{"formula": "tetragonal Pt3Ga", "sg": "P4/mbm, No. 127", "xc": "DFT-r2SCAN", "electric field gradient V_zz at Ga [×10²¹ V/m²]": -3.55, "η_Q(Ga)": 0.51, "abs(C_Q) for Ga [MHz]": 14.7, "highest ν_NQR(Ga) [MHz]": 7.66}
{"formula": "monoclinic KTl2RhCl6", "sg": "P2_1/c, No. 14", "xc": "r2SCAN+rVV10", "electric field gradient V_zz at Rh [×10²¹ V/m²]": -0.79, "η_Q(Rh)": 0.10}
{"formula": "Rb3PbNp3Se8", "sg": "R-3m", "xc": "r2SCAN+rVV10", "electric field gradient V_zz at Rb [×10²¹ V/m²]": -4.31, "η_Q(Rb)": 0.78, "abs(C_Q) for Rb [MHz]": 13.9, "highest ν_NQR(Rb) [MHz]": 7.63, "electric field gradient V_zz at Pb [×10²¹ V/m²]": 1.39, "η_Q(Pb)": 0.89}
{"formula": "orthorhombic Ca2Au3Ga", "sg": "Pmm2, No. 25", "xc": "DFT-r2SCAN", "electric field gradient V_zz at Ga [×10²¹ V/m²]": 12.7, "η_Q(Ga)": 0.09, "abs(C_Q) for Ga [MHz]": 52.7, "highest ν_NQR(Ga) [MHz]": 26.4}